Computed values

## Q³ α-cristobalite SiO2(101) surface (4.9 SiOH nm⁻²), band of the bend of OH bonded to Hf and Si (one mode per cell) at the reacting site after the step O-HfCl3* + HCOOH → O-HfCl2(O2CH)* + HCl (earlier: HfCl4 binds at O-H and loses Cl as HCl), cell covering 1.6 square nanometres
PBEsol results
remark: not checked against measurements; another conformer than in r2SCAN+rVV10; the product may have lower forms; rough, from few k-points
IR intensity per cell summed over both in-plane directions: 130 km/mol